According to r²SCAN, monoclinic K₂UO₂S₂ (C2/m) has an electric field gradient Vzz at K of 0.33 ×10²¹ V/m², an EFG asymmetry parameter η at the K site of 0.90, a K quadrupolar coupling constant CQ (absolute value) of 0.488 MHz, a highest K NQR frequency of 0.275 MHz, an electric field gradient Vzz at U of 48.5 ×10²¹ V/m² and an EFG asymmetry parameter η at the U site of 0.66.
At the r2SCAN+U+rVV10 level, triclinic AuTiF₆ (P1̄) shows an electric field gradient Vzz at Ti of -7.71 ×10²¹ V/m², an EFG asymmetry parameter η at the Ti site of 0.05, a Ti quadrupolar coupling constant CQ (absolute value) of 46.0 MHz and a highest Ti NQR frequency of 9.86 MHz.
At the r²SCAN level, tetragonal ScNi₂IrB (P4/mmm) shows an electric field gradient Vzz at Sc of 3.15 ×10²¹ V/m², an EFG asymmetry parameter η at the Sc site of 0.00, a Sc quadrupolar coupling constant CQ (absolute value) of 16.8 MHz, a highest Sc NQR frequency of 3.59 MHz, an electric field gradient Vzz at Ni of -2.12 ×10²¹ V/m² and an EFG asymmetry parameter η at the Ni site of 0.29.
According to r2SCAN+U, NpVF6 (Fm-3m) has an electric field gradient Vzz at Np of 0.00 ×10²¹ V/m², an electric field gradient Vzz at V of 0.00 ×10²¹ V/m², an electric field gradient Vzz at F of 6.92 ×10²¹ V/m² and an EFG asymmetry parameter η at the F site of 0.00.
According to r2SCAN+rVV10, tetragonal Cu₂MgI₄ (P4̄2m) has an electric field gradient Vzz at Cu of -0.47 ×10²¹ V/m², an EFG asymmetry parameter η at the Cu site of 0.25, a Cu quadrupolar coupling constant CQ (absolute value) of 2.49 MHz, a highest Cu NQR frequency of 1.26 MHz, an electric field gradient Vzz at Mg of 0.008 ×10²¹ V/m² and an EFG asymmetry parameter η at the Mg site of 0.00.
At the r2SCAN+U level, SrBiCoRuO6 (Pc) shows an electric field gradient Vzz at Sr of 3.82 ×10²¹ V/m², an EFG asymmetry parameter η at the Sr site of 0.61, a Sr quadrupolar coupling constant CQ (absolute value) of 28.1 MHz, a highest Sr NQR frequency of 4.55 MHz, an electric field gradient Vzz at Bi of -20.3 ×10²¹ V/m² and an EFG asymmetry parameter η at the Bi site of 0.40.
According to r²SCAN, monoclinic Sr₂Ir₂InSn₃ (Cm) has an electric field gradient Vzz at In of 12.6 ×10²¹ V/m², an EFG asymmetry parameter η at the In site of 0.14, an In quadrupolar coupling constant CQ (absolute value) of 235 MHz and a highest In NQR frequency of 39.2 MHz.
At the r²SCAN level, HfCr2Al4 (I4/mmm) shows an electric field gradient Vzz at Hf of 3.39 ×10²¹ V/m², an EFG asymmetry parameter η at the Hf site of 0.00, a Hf quadrupolar coupling constant CQ (absolute value) of 276 MHz, a highest Hf NQR frequency of 59.2 MHz, an electric field gradient Vzz at Cr of -3.03 ×10²¹ V/m² and an EFG asymmetry parameter η at the Cr site of 0.00.
At the r²SCAN level, orthorhombic CaAuCdIn (Cmc2₁) shows an electric field gradient Vzz at Ca of 2.48 ×10²¹ V/m², an EFG asymmetry parameter η at the Ca site of 0.50, a Ca quadrupolar coupling constant CQ (absolute value) of 2.45 MHz, a highest Ca NQR frequency of 0.510 MHz, an electric field gradient Vzz at Cd of -4.17 ×10²¹ V/m² and an EFG asymmetry parameter η at the Cd site of 0.35.
At the r2SCAN+U level, tetragonal Ta₂WO₆ (P4₂/mnm) shows an electric field gradient Vzz at Ta of 6.41 ×10²¹ V/m², an EFG asymmetry parameter η at the Ta site of 0.37, a Ta quadrupolar coupling constant CQ (absolute value) of 491 MHz, a highest Ta NQR frequency of 104 MHz, an electric field gradient Vzz at W of 16.0 ×10²¹ V/m² and an EFG asymmetry parameter η at the W site of 0.14.
According to r²SCAN, hexagonal Ca₂CoGa₃ (P6₃/mmc) has an electric field gradient Vzz at Ca of 1.87 ×10²¹ V/m², an EFG asymmetry parameter η at the Ca site of 0.01, a Ca quadrupolar coupling constant CQ (absolute value) of 1.85 MHz, a highest Ca NQR frequency of 0.396 MHz, an electric field gradient Vzz at Co of -0.72 ×10²¹ V/m² and an EFG asymmetry parameter η at the Co site of 0.79.
At the r²SCAN level, SrCo3Ge2 (P63/mmc) shows an electric field gradient Vzz at Sr of -2.45 ×10²¹ V/m², an EFG asymmetry parameter η at the Sr site of 0.00, a Sr quadrupolar coupling constant CQ (absolute value) of 18.1 MHz, a highest Sr NQR frequency of 3.01 MHz, an electric field gradient Vzz at Ge of -2.53 ×10²¹ V/m² and an EFG asymmetry parameter η at the Ge site of 0.00.
According to r2SCAN+rVV10, orthorhombic KFeUSe₃ (Cmcm) has an electric field gradient Vzz at K of 0.42 ×10²¹ V/m², an EFG asymmetry parameter η at the K site of 0.78, a K quadrupolar coupling constant CQ (absolute value) of 0.608 MHz, a highest K NQR frequency of 0.333 MHz, an electric field gradient Vzz at Fe of -1.79 ×10²¹ V/m² and an EFG asymmetry parameter η at the Fe site of 0.91.
According to r²SCAN, YRhGa (Pnma) has an electric field gradient Vzz at Y of 2.90 ×10²¹ V/m², an EFG asymmetry parameter η at the Y site of 0.32, an electric field gradient Vzz at Rh of 10.6 ×10²¹ V/m², an EFG asymmetry parameter η at the Rh site of 0.13, an electric field gradient Vzz at Ga of 5.35 ×10²¹ V/m² and an EFG asymmetry parameter η at the Ga site of 0.85.
According to r²SCAN, β-CdC₂O₄ has an electric field gradient Vzz at Cd of -10.4 ×10²¹ V/m², an EFG asymmetry parameter η at the Cd site of 0.63, an electric field gradient Vzz at C of 3.92 ×10²¹ V/m² and an EFG asymmetry parameter η at the C site of 0.33.
According to r²SCAN, tetragonal LaInGe₂ (P4/mmm) has an electric field gradient Vzz at La of -4.11 ×10²¹ V/m², an EFG asymmetry parameter η at the La site of 0.00, a La quadrupolar coupling constant CQ (absolute value) of 20.5 MHz, a highest La NQR frequency of 4.39 MHz, an electric field gradient Vzz at In of 7.69 ×10²¹ V/m² and an EFG asymmetry parameter η at the In site of 0.00.